Calculated properties

LDA run on tetragonal ThRhSi3 in I4mm finished: mean density of states in a window of roughly ±0.2 eV centred on EF = 0.356 states/eV per atom
GGA-PBE run on orthorhombic ordered Sn0.5Ge0.5 in Fmmm, (100) slab, d_slab = 11.0 Å (remark: doubtful) finished: mean density of states in a window of roughly ±0.2 eV centred on EF = 0.510 states/eV per atom
optB88-vdW run on alpha-tungsten silicide finished: mean density of states in a window of roughly ±0.2 eV centred on EF = 0.087 states/eV per atom
GGA-PBE run on FeB-type titanium monosilicide finished: mean density of states in a window of roughly ±0.2 eV centred on EF = 0.288 states/eV per atom
r²SCAN run on LiAg, (110) thin film, thickness ≈ 13 Å, Hf substituted for the outermost Li finished: mean density of states in a window of roughly ±0.2 eV centred on EF = 0.504 states/eV per atom
GGA-PBEsol run on iron monoboride, (001) thin film, thickness ≈ 8 Å, Ni substituted for the outermost Fe finished: mean density of states in a window of roughly ±0.2 eV centred on EF = 0.692 states/eV per atom, spin polarisation near the Fermi level = -37.79 %, largest on-site spin moment = 1.702 μB
GGA-PBE run on D019 Mg0.25Cd0.75 in P63/mmc, (0001) slab, d_slab = 10.0 Å (remark: doubtful) finished: mean density of states in a window of roughly ±0.2 eV centred on EF = 0.372 states/eV per atom
GGA-PBEsol run on layered LiMoO2 in R-3m finished: mean density of states in a window of roughly ±0.2 eV centred on EF = 0.241 states/eV per atom, mean Fermi speed = 6.639 10⁵ m/s